According to PBEsol+DMFT, monoclinic NiMg$_5$O$_6$ (C2/m, monoclinic) has a largest long-lived d-shell local moment in the paramagnetic state of 1.883 μB and a largest instantaneous d-shell magnetic moment of 1.913 μB.
According to HSE, a (100)-oriented surface of monoclinic Sn$_2$Mg$_2$GeO$_8$ (C2/m, monoclinic) (thickness t = 10.0 Å) has a computed min. direct gap of 4.472 eV.
According to r²SCAN, Fe2SnPb3 (Fmm2) has an atomic volume of 22 Å^3/atom.
According to r²SCAN, a thin film exposing the (10$\bar{1}$0) face of AgAu$_5$ (approximately 9 Å in thickness, {11-20}-oriented in the parent hexagonal frame, magnesium in place of the outermost gold) (remark: doubtful) has a density of states N(E) averaged over approximately E$_F$ ± 0.2 eV of 0.344 states/eV per atom.
At the GGA-PBEsol level, orthorhombic TaCuAgLiTe$_4$ (P222, orthorhombic) (remark: doubtful) shows an orientationally averaged effective hole mass (harmonic average) of 0.457 m0.
According to r²SCAN, a (010)-oriented surface of monoclinic SnRuCe (C2/m, monoclinic) (thickness t = 7.1 Å) has a mean nearest-neighbour (NN) spacing of 2.370 Å, a height difference between the highest and lowest nuclei in the film of 5.038 Å and a shortest interatomic contact of 2.167 Å.
At the N12-SX level, a (110)-oriented surface of orthorhombic Rb$_2$TeSe$_2$ (Cmc2$_1$, orthorhombic) (thickness t = 6.3 Å) shows an electron affinity χ of 1.6 eV.
According to AM05, vanadium substituting for S in monoclinic PdSO$_4$ (C2/c, monoclinic) (1/8 substitution) has a total spin moment per cell of 0.958 μB and a maximum local spin moment of 0.119 μB.
At the TM level, a neutral Ta monovacancy (14-fold site) in tetragonal CrTa$_8$ (I4/mmm, tetragonal) (tantalum-rich, 27 atoms/cell) (remark: doubtful: it includes the strain energy of another functional's geometry) shows an E$_{form}$ of 4.1 eV.
At the r²SCAN+rVV10+SOC level, monoclinic Bi$_2$SbGaTe$_6$ (Pm, monoclinic) (remark: doubtful: it includes the strain energy of another functional's geometry) shows a heat of formation of -0.2 eV/atom.
According to PET-OMat-S (machine-learned potential), a neutral Ta vacancy in TaIrCo4 (F-43m) (24-atom cell, from the pure elements) has an E$_{form}$ of 4.1 eV.
At the GGA-PBEsol level, Cs2NbClI5 (I4mm) shows a density of states N(E) averaged over approximately E$_F$ ± 0.4 eV of 0.753 states/eV per atom.
According to GGA-PBEsol, a (10$\bar{1}$0)-oriented surface of hexagonal AlNiGd (P$\bar{6}$2m, hexagonal) (thickness t = 17.7 Å) has a net magnetization of 2.4 μB/atom.
According to HSEsol, B11 TiAg (P4/nmm) has a density of states N(E) averaged over approximately E$_F$ ± 0.4 eV of 0.314 states/eV per atom.
According to rVV10, hexagonal VSe$_2$ (P6$_3$/mmc, hexagonal) has an a of 3.396 Å and a c of 25.03 Å.
According to r²SCAN, Hf substituting for Nb (site 2 of 2) in rhombohedral TiNb$_2$Ta$_2$C$_5$ (R3m, rhombohedral) (1/8 substitution) has a density of states N(E) averaged over approximately E$_F$ ± 0.4 eV of 0.308 states/eV per atom.
At the MS-PBEl level, S substituting for Se (next to 4 Sr and 2 Y) in Sr4YSe5 (I4/m) (1 in 15) shows a density of states N(E) averaged over approximately E$_F$ ± 0.4 eV of 0.264 states/eV per atom.
At the PBEsol+D3 level, a (110)-oriented surface of tetragonal BiAu$_2$Mg (P4/mmm, tetragonal) (thickness t = 7.3 Å) (remark: doubtful) shows a work function of 4.3 eV.
At the optB88-vdW level, a (11$\bar{2}$0)-oriented surface of rhombohedral Al$_4$RhYGe$_2$ (R$\bar{3}$m, rhombohedral) (thickness t = 8.2 Å) shows a density of states N(E) averaged over approximately E$_F$ ± 0.2 eV of 0.379 states/eV per atom.
At the GGA-PBEsol level, P substituting for N (site 1 of 5) in trigonal MoW$_3$TaN$_5$ (P3m1, trigonal) (1/20 substitution) shows an energy of substitution of 1.4 eV.
According to GGA-PBEsol, monoclinic Sn$_4$AgMgBa$_4$ (Cm, monoclinic) has a density of states N(E) averaged over approximately E$_F$ ± 0.4 eV of 0.507 states/eV per atom and an energy relative to the composition-weighted average of Ba$_2$AgSn$_2$ and Ba$_2$MgSn$_2$ in their C2/m forms of 2.947 meV/atom.
According to GAM, La2Pd6B (P-3m1) (remark: doubtful: it includes the strain energy of another functional's geometry) has a heat of formation of -0.6 eV/atom.
At the HSE level, neutral Ga on the Pt site in trigonal Ga$_2$Pt$_2$Rh (P$\bar{3}$m1, trigonal) (45-atom supercell, elemental reference states) (remark: doubtful: it includes the strain energy of another functional's geometry) shows an E$_{form}$ of 1.6 eV.
At the MACE-MPA-0 (machine-learned potential) level, monoclinic Zn$_2$CdMgSe$_3$S (Cm, monoclinic) shows an atomic volume of 25 Å^3/atom.